Simulation summary

## antiperovskite Mg₃BiN, substitutional cobalt on the magnesium site (Co_Mg)
r²SCAN with HSE06 band edges results
transition level above valence band (+1/0): 0.03 eV
transition level below conduction band (+1/0): 1.23 eV
transition level above valence band (0/-1): 0.84 eV
transition level below conduction band (0/-1): 0.42 eV

## LaGaTe₂ (#11), substitutional antimony on the tellurium site (Sb_Te), on the 2e position, fractional coordinates 0.72, 0.25, 0.93
r²SCAN+rVV10 with HSE06 band edges results
remark: further charges may be stable
transition level above valence band (+1/-1): 0.13 eV
transition level below conduction band (+1/-1): 1.39 eV

## InGaZnO4 (P2/m), Sn on In's site next to a vacancy of Ga, an ordered alloy
PBE0 results
remark: Sn_In–v_Ga(+3) can rearrange into a lower defect; the host may rearrange around Sn_In–v_Ga(+3); Sn_In–v_Ga(+2) can rearrange into a lower defect; the host may rearrange around Sn_In–v_Ga(+2)
transition level above valence band (+3/+2): 0.80 eV

## double perovskite Ba₂ScTaO₆, hydrogen interstitial (Hᵢ)
r²SCAN with HSE06 band edges results
transition level above valence band (+1/-1): 4.11 eV
transition level below conduction band (+1/-1): 0.55 eV